Crystal  Space group  System  Theory  Remark  Substitution energy [eV]
ZrW2O8  Pmn21  La substituting for Zr, 1 in 4  r2SCAN+rVV10  -  3.0
TiMo3Ga2C2  P3m1  W substituting for Mo (site 2 of 3), 1 in 12  DFT (PBEsol)  -  0.4
triclinic Al₂Ga₃BAs₆  P1  germanium incorporated on the aluminum sublattice (site 1 of 2), 1 in 4  r2SCAN+D3(BJ)+SOC  doubtful: it includes the strain energy of another functional's geometry  1.9
monoclinic Ru₂Sr₂As₂N  C2/m  germanium incorporated on the arsenic sublattice, 1 in 8  DFT (PBEsol)  -  0.4
Ti2AlC MAX phase  P63/mmc  S substituting for C, 1 in 8  DFT (PBEsol)  -  -0.2
LaZnSn  P63/mmc  Ba substituting for La (site 1 of 2), 1 in 12  r2SCAN meta-GGA  -  0.4
tetragonal Zn₂Au₂La  I4/mmm  magnesium incorporated on the zinc sublattice, 1 in 10  r2SCAN-L  doubtful: it includes the strain energy of another functional's geometry  -0.3
cubic ZnIr₂Hf  Fm-3m  gallium incorporated on the zinc sublattice, 1 in 8  SevenNet-l3i5 (machine-learned potential)  -  0.0